When an ordered monolayer of the thiol C6HF5S (R-SH → RS* + ½ H2, R = pentafluorophenyl) on bare Cu(111) (3.64 molecules per nm², 2 per cell) is calculated with rev-vdW-DF2 (remark: not checked against measurements), the work function of the uncoated surface is 5.08 eV.
When an ordered monolayer of the carboxylic acid C5H10O2 (R-COOH → RCOO* + ½ H2, R = butyl) on clean Mo(110) single-crystal surface (4.09 molecules/nm², 2 per cell) is calculated with r2SCAN+rVV10 on rev-vdW-DF2 geometries (remark: not checked against measurements), the work function of the uncoated surface is 4.77 eV.